DFT results

At the r2SCAN linear response, mean field level, KPdF3 (Pm-3m) shows a molecular-field Néel point from a linear-response calculation of 1102 K.
According to PBE, beta-LiAg (Pm-3m) has a total magnetic moment per atom of 0.00 Bohr magnetons per atom.
According to r2SCAN+U, Mn2F5 (Pc) has an atomic volume of 17.4 Å³/atom.
According to PBE0, zabuyelite (lithium carbonate) has a total magnetic moment per atom of 0.00 Bohr magnetons per atom.
At the HSE06 level, Rb2Y2SnS6 (P-31m) shows a calculated lowest direct bandgap of 2.54 eV.
At the r²SCAN level, Zr2FeAl3 (Pmna) shows a calculated energy band gap of 0.00 eV.
At the r²SCAN level, LiZrRuH6 (F-43m) shows a ΔEf of -0.38 eV per atom.
According to r²SCAN, Er7Ru2Po2 (Imm2) (element: F) (remark: 4f levels left out) has an average binding energy Eb of F inserted into the lattice voids of 5.73 eV, a ΔV/V0 on F insertion of 2.3 %, a fluorine atoms accommodated per host formula unit of 2, an energy of the F-filled structure relative to competing phases of 36 meV/atom and a mean fluorine binding energy in the F-filled host of 5.73 eV.
At the r²SCAN level, the (110) surface of ScCo (Pm-3m) shows an electron work function of 4.20 eV.
According to r²SCAN, scheelite-type thallium perrhenate has a density of 6.90 g/cm3 and a cohesion energy of 5.16 eV per atom. In experiments on TlReO4 (phase not stated), the density is 6.89 g/cm³.
At the r2SCAN+rVV10 level, K3CrS2F4 (P-1) shows a density of 2.67 g/cm3, a formation energy ΔEcp relative to the most competing phases of 79 meV/atom and a cohesion energy of 3.99 eV per atom.
At the PBE level, Sr2NiFe2N3 (C2/c) shows an atomic volume of 14.9 Å³/atom.
According to r2SCAN+U+rVV10, CoWCl5 (Cmme) has an atomic volume of 26.0 Å³/atom.
At the PBE level, TiMoN2 (R-3m) shows a G-modulus of 143.6 GPa and a tensile modulus of 373 GPa.
At the PBE level, CsAgCu2Se2 (P-31m) shows an atomic volume of 33.0 Å³/atom.
According to PBE, LaPt2B (P6_222) has a total magnetic moment per atom of 0.00 Bohr magnetons per atom.